| Formula | Space group | System | Functional | Remark | Result |
|---|---|---|---|---|---|
| GaAs | F-43m | Ga-site B impurity at the Lomer edge dislocation with As core, Burgers vector 1/2⟨110⟩, line along ⟨110⟩, glide plane (001), core structure: 5/7 ring, one defect per 16.0 Å of line | r²SCAN | the crystal between the cell's cores is strongly sheared | distance between boron and its closest atom in the bulk, charge 0 2.17 angstrom; Löwdin atomic charge on B in the bulk (q = 0) -0.37 e; bulk defect relaxation volume (q = 0) -21.4 Å^3 |
| Ni | Fm-3m | 1/2⟨110⟩ edge dislocation with an B interstitial, 1/2⟨110⟩(111) slip system, dislocation line along ⟨112⟩, one defect every 8.7 Å along the dislocation | RPBE | - | nearest-neighbor distance of B in the bulk 1.91 angstrom; q_Löwdin(B), bulk -1.12 e; Hirshfeld magnetic moment of B in the bulk 0.03 μ_B |